Calculated properties

Pt2CuSi in #123 by rSCAN => density of states within about 0.2 eV of the Fermi level 0.318 states/eV per atom, mean Fermi velocity 6.889 10⁵ m/s
CrZrWN3 in #156 by r2SCAN+rVV10 => calculated band gap 0.00 eV
CuIn2PSe2 in #119, at 2 GPa by GW (G0W0 from HSE06) => calculated smallest direct gap 0.653 eV
Ba2SSe in #166 by HSE06 => calculated band gap 2.85 eV
MgAg2SiTe4 in #82 by PBEsol => mean electron mass 0.10 electron masses
Cs2MgCl4 in #139 by EV93 => calculated band gap 5.55 eV
Ni5In in Cmmm by r²SCAN (remark: without LO-TO splitting) => top optical phonon 260 cm⁻¹
SrPb2O2I2 in #12 by rVV10 => shear modulus (Hill average) 12.88 GPa, Young's modulus (Hill average) 33.49 GPa, Poisson's ratio (Hill average) 0.300, longitudinal speed of sound in a polycrystal 2.637 km/s, transverse speed of sound in a polycrystal 1.411 km/s
KYSSe in #160 by MACE-MPA-0 (machine-learned potential) => lowest optical phonon at the zone centre (negative if imaginary) 95.27 cm⁻¹
InAl4P5 in I-4 by HISS+SOC => lowest optical phonon at the zone centre (negative if imaginary) 122.3 cm⁻¹
TiMoGe2Si2 in #38 by SOGGA => volume 14.2 Å³ per atom
KLaPbF6 in #143 by HSE06 (remark: without LO-TO splitting) => top optical phonon 390 cm⁻¹